DFT results

Si(100)-(2×1) slab fully H-capped at the dimers, one H per dimer atom, etch step (*Si)2(*SiH)SiF + HCl(g) → (*Si)(*SiH)SiClF + *SiH (HCl breaking the Si-Si back bond), surface unit cell of 1.18 nm² by ωB97M-V//r²SCAN+rVV10 with a CCSD(T) cluster correction (remark: r2SCAN+rVV10 missed its lab check on barriers) → activation barrier relative to the adsorbed state 1.61 eV, saddle-point energy relative to the separated reactants 1.33 eV, activation energy of the reverse reaction 1.72 eV, overall barrier height, max(Ej − Ei) for state j after state i 1.61 eV
H-covered Si(111), reaction H* + H* → H2(g) (recombinative desorption) at two neighbouring top atoms (Si-H and Ge-H), 1.15 nm² cell by rev-vdW-DF2//r²SCAN+rVV10 (remark: r2SCAN+rVV10 missed its lab check on barriers) → E_act 1.88 eV, energy barrier of the reverse surface reaction, from adsorbed products -0.04 eV, overall energy barrier including desorption (largest rise from any state to a later one) 1.97 eV
α-cristobalite SiO2(101) with single silanols (one OH per surface Si) at 4.9 per nm², reaction O-MoCl4* + Si2H6 → O-MoHCl3* + SiH2(SiH3)Cl (ligand swap with a co-reactant; following O-H* + MoCl5 → O-MoCl4* + HCl; the grafted Mo is bonded to one O of the surface), surface cell area 1.63 nm² by HSE06-D3(BJ)//r²SCAN+rVV10 (remark: not checked against measurements) → activation barrier relative to the adsorbed state 0.66 eV, ΔETS with reactants at infinite separation as reference 0.24 eV, energy barrier of the reverse surface reaction, from adsorbed products 0.93 eV, overall energy barrier including desorption (largest rise from any state to a later one) 0.70 eV
amorphous Si3N4, surface groups: 4.3 NH2/nm² + 4.3 NH/nm², reaction MoOF4 → MoOF3* + F* (opening one of the surface's Si-N bonds), 1.16 nm² surface unit cell by rev-vdW-DF2//r²SCAN+rVV10 (remark: r2SCAN+rVV10 missed its lab check on barriers; an electron probably moves on adsorption; its edge-sharing tetrahedra may be unusually reactive; one patch of a glass that a learned potential made; the slab has a lower form) → activation energy from the adsorbed state 0.67 eV